Calculations on the band of the umbrella of CH3 bonded to Si (mixed with the Si-C stretch of CH3 bonded to Si; 8 modes per cell) on α-cristobalite SiO2(101) with 4.9 Si-CH3 per nm² (1.6 nm² per periodic cell) with r2SCAN+rVV10 (remark: such values missed their lab check in r2SCAN+rVV10) yield a harmonic wavenumber (intensity-weighted mean) of 1280 cm-1 and a harmonic wavenumber with D in place of H of 1026 cm-1.
With RPBE//rev-vdW-DF2, we obtain for the conversion of MoO₂NBr* and H* to MoO₂N* and HBr* on the mixed Mo–N termination of β-Mo₂N(001) (remark: this method puts whole depositions too far uphill) a reaction energy (each species adsorbed separately) of 1.71 eV.